First-principles data

Ti13Rh4Pt15N6 (titanium rhodium platinum nitride) (No. 221) by r2SCAN meta-GGA -> density 13.24 g/cm³, energy above competing phases 122 meV/atom, cohesive energy 6.30 eV/atom, states at Fermi level 0.64 per eV per atom
TaCu3Se2S2 (No. 31), Hf(Ta) center by the study of a defect (r2SCAN, against HSE06's band edges) -> defect's formation energy in mid-gap, under the growth that favours it -0.36 eV
Ru4SrCsGe2As2 (No. 123) by r2SCAN meta-GGA -> volume 22.0 Å³/atom
FeRh2Pd intermetallic (No. 123) by r2SCAN meta-GGA -> net moment 1.13 μB/atom
Ce6Pd16Al7 (Fm-3m) by r2SCAN meta-GGA -> volume 18.0 Å³/atom
Li2LuBiTe4 (lithium lutetium bismuth telluride) (No. 10), H(i) center by r2SCAN+rVV10 -> binding energy of one added H atom -1.46 eV, volume that one added H atom takes up -0.4 Å³, change of the cell's net moment with one H atom added 0.00 μB
ScYSeS (No. 160) by r2SCAN meta-GGA -> density 4.86 g/cm³, energy above competing phases 55 meV/atom, cohesive energy 5.43 eV/atom, states at Fermi level 0.14 per eV per atom
V6MoSe14 (vanadium molybdenum selenide) (No. 176) by r2SCAN+D4 -> shear modulus 24 GPa, Young's modulus 59 GPa
Ca2BeSb2 (calcium beryllium antimonide) (No. 122), (110) surface plane by r2SCAN meta-GGA -> surface energy 0.76 J/m2
Zn3BeTe4 (zinc beryllium telluride) (No. 160) by r2SCAN+rVV10 -> energy of formation -0.49 eV/atom
YMo19O59 (P1) by r2SCAN+U (remark: the magnetic order is undecided) -> net moment 0.01 μB/atom
Cs3VTe4 (cesium vanadium telluride) (No. 62) by r2SCAN+rVV10 -> density 4.53 g/cm³, energy above competing phases -8 meV/atom, cohesive energy 3.15 eV/atom